Computed values

Q: What does PBEsol on HSE06 geometries give for interstitial H (charge +1; 4.7 Å into the GaN from the interface at the Ga face (0001) of GaN; nearest its centre are H at 0.0 Å, N at 1.0 Å and Ga at 2.0 Å) in a stack of SiO$_2$ on the polar planes of GaN (remark: atoms' shifts narrowly missed their lab check; one small model of the interface)?
A: The change in initial-state N 1s binding energy caused by the defect at one atom 2.8 Å from its centre is 0.52 eV, the defect-induced N 1s core-level binding energy shift (initial-state approximation, single atom at 2.9 Å from the defect centre, lower-valued of 2 groups there) is 0.32 eV, the defect-induced N 1s XPS binding energy shift in the initial-state approximation for the one atom of the higher-valued of 2 types located 2.9 Å from the center of the defect is 0.51 eV, the change in initial-state N 1s binding energy caused by the defect at one atom 3.0 Å from its centre is 0.32 eV, the change in initial-state Ga 2p binding energy caused by the defect at one atom 3.0 Å from its centre is 0.35 eV and the change in initial-state Ga 2p binding energy caused by the defect at one atom 3.1 Å from its centre is 0.35 eV.